DFT results

Ge_i in amorphous Ti38B25N37, relaxed from the largest voids, mean over sites / r2SCAN (remark: a learned potential made the glass) / electrons lost by Ge at its resting site (Bader analysis) 0.11 e / Bader volume of Ge at rest 16.6 Å³ / magnetic moment of Ge at rest (not at a saddle point) 0 μ_B / equilibrium distance between Ge and the closest atom 2.01 Å
bare Cu(100), Ge atom (in GeH3; bonded to 3 H, and to 4 Cu of the surface) of reacted GeH4 (split into GeH3 (on Cu) and H (on Cu)), coverage 0.99 per nm² / r2SCAN on r2SCAN+rVV10 geometries (remark: other products may be lower) / ground-state q_Bader(Ge) 0.69 e / net Bader charge of the core-ionized germanium atom, core-hole charge included 0.54 e / Bader electron gain ΔN of the adsorbate in response to core ionization (overestimates the transferred charge) 0.88
H-terminated Ge(100)-(2×1) (one H per dimer atom), surface Ge atom (bonded to H and 2 Ge, and to Cl of the adsorbate; level with the adsorbate-free surface's top heavy atom; one of 2 alike) beside reacted Cl2 (split into 2 × Cl (on Ge)), coverage 0.78 per nm² / r2SCAN on r2SCAN+rVV10 geometries (remark: other products may be lower) / ground-state q_Bader(Ge) 0.73 e / net Bader charge of the core-ionized germanium atom, core-hole charge included 0.56 e / full span of initial-state Ge 3d5/2 XPS shifts within the set of like atoms (highest − lowest) 0.09 eV
p(2×2) asymmetric-dimer phase of clean Si0.5Ge0.5(100), surface Ge atom (bonded to 3 Si, and to B of the adsorbate; 0.4 Å below the adsorbate-free surface's top heavy atom) beside reacted BF3 (split into BF2 (on Ge) and F (on Si)), coverage 0.82 per nm² / r2SCAN on r2SCAN+rVV10 geometries (remark: one random arrangement of the alloy; other products may be lower) / ground-state q_Bader(Ge) -0.18 e / net Bader charge of the core-ionized germanium atom, core-hole charge included -0.87 e